DFT results

PdNi2Al3 in P4/mmm, (101) surface, 8.3 Å film by HSE06 → calculated VBM–CBM gap 0.00 eV
Ca2CuFeO3S in P4/nmm, (100) surface, 3.7 Å film by HISS (remark: doubtful: the run may have ended in a false, metastable or unconverged electronic or spin state) → calculated VBM–CBM gap 0.00 eV
hexagonal Li3As (lithium arsenide) in P63/mmc, (0001) surface, t_film = 15.6 Å by PBEsol+D3(BJ) → calculated VBM–CBM gap 0.78 eV
orthorhombic Ag2PO4(001) surface in Fddd, t_film = 8.9 Å by LDA → calculated VBM–CBM gap 0.00 eV
monoclinic potassium gold sulfide (KAuS3) in C2/c by HSE06 → calculated VBM–CBM gap 2.74 eV
monoclinic ZnCuP2O7 in C2/c by HSE06 → calculated VBM–CBM gap 3.56 eV
tetragonal hafnium tantalum silicide (Hf2TaSi2) in P4/mbm, (100) surface, t_film = 16.9 Å by rMS-RPBEl → calculated VBM–CBM gap 0.00 eV
hexagonal intermetallic Sc3PtGa2Al3(10-10) surface in P-62m, t_film = 5.8 Å by v2-sregTM → calculated VBM–CBM gap 0.00 eV
HfGe2BiO8 in I-4m2 by HSEsol → calculated VBM–CBM gap 0.00 eV
intermetallic MgLaY, (100)-oriented slab, ≈8 Å thick, Mg → In substitution at the outermost Mg sites by rVV10 → calculated VBM–CBM gap 0.00 eV
orthorhombic NiFr2H3F in Fmm2 by DD-r²SCANH → calculated VBM–CBM gap 4.90 eV
LaCrSe3 in Pnma, (010) surface, 3.9 Å film by HSE06 → calculated VBM–CBM gap 0.72 eV
InGa4P2N2Sb in Cm by HSE06 → calculated VBM–CBM gap 0.00 eV
intermetallic NbPtCu, (11-20)-oriented slab, ≈9 Å thick, Cu → Ni substitution at the outermost Cu sites by HSE06 → calculated VBM–CBM gap 0.00 eV
rhombohedral NiSe (nickel selenide) in R-3m, nanosheet, thickness of 4 layers by PBEsol+DMFT → calculated VBM–CBM gap 0.00 eV
hexagonal RbLiMoO4 (rubidium lithium molybdate) in P63 by DD-r²SCANH → calculated VBM–CBM gap 8.63 eV
monoclinic Ga8Te5Se2S in Pm by r²SCAN+D3(BJ) → calculated VBM–CBM gap 0.81 eV
tetragonal francium lithium magnesium telluride (FrLiMgTe2) in I-4m2, (100) surface, t_film = 13.9 Å by PBEsol → calculated VBM–CBM gap 1.78 eV
orthorhombic intermetallic Nb5Sn(100) surface in Cmmm, t_film = 6.9 Å by HSE03 → calculated VBM–CBM gap 0.00 eV
monoclinic scandium indium sulfide (ScIn3S6) in P21/m by HSE06 → calculated VBM–CBM gap 2.11 eV
cubic PtSe2 (platinum diselenide) in Pa-3 by HSE06 → calculated VBM–CBM gap 0.00 eV; vs measured: PtSe2 (1T, P-3m1): band gap = 0.62 eV (film, bilayer, scanning tunneling spectroscopy)
Ag2HgGeSe4 in I-42m, (100) surface, 5.9 Å film by HSE06 → calculated VBM–CBM gap 1.95 eV
rhombohedral palladium selenide (Pd2Se3) in R-3c, (0001) surface, t_film = 8.2 Å by OFR2 → calculated VBM–CBM gap 0.00 eV
KGeF3, (100) film, about 14 Å thick (on the ordered crystal's own axes) by HISS → calculated VBM–CBM gap 4.90 eV
tetragonal intermetallic MgMo4Ir5(110) surface in P4/mmm, t_film = 7.8 Å by SOGGA → calculated VBM–CBM gap 0.00 eV
orthorhombic intermetallic Ag12InAu3 in Fmm2 by PBEsol → calculated VBM–CBM gap 0.00 eV
monoclinic cobalt chromium phosphide (CoCrP2) in P21/m, (010) surface, t_film = 7.7 Å by PBEsol+DMFT → calculated VBM–CBM gap 0.00 eV
tetragonal intermetallic CaMg4Pd2(001) surface in P42/mnm, t_film = 6.6 Å by HSE06 → calculated VBM–CBM gap 0.00 eV
orthorhombic intermetallic Ti3Ga(100) surface in Pmmn, t_film = 9.2 Å by HISS → calculated VBM–CBM gap 0.00 eV
tetragonal scandium chromium oxide (Sc2CrO6) in I-42m by HSE06 → calculated VBM–CBM gap 3.20 eV
NbPd, (100) film, about 9 Å thick (on the ordered crystal's own axes), with Ta for the outermost Nb by optB88-vdW → calculated VBM–CBM gap 0.00 eV
TaWCr2 in Fm-3m, (110) surface, 8.6 Å film by LDA (VWN) → calculated VBM–CBM gap 0.00 eV